compound & case & theory & remark & ΔE$_B$(Ru 3d5/2) relative to the substrate line [eV] \\
\hline
RuAl(110) (clean surface) & surface Ru atom (bonded to 6 Al and 4 Ru, and to Cl of the adsorbate; 0.1 Å above the adsorbate-free surface's top heavy atom; one of 2 alike) beside intact adsorbed SiMeCl3, adsorbate coverage of 1.00 per nm² & RPBE ΔSCF on r2SCAN+rVV10 geometries & its lab check passed, but had no case like this; at best metastable, as a reacted form is lower & -0.01 \\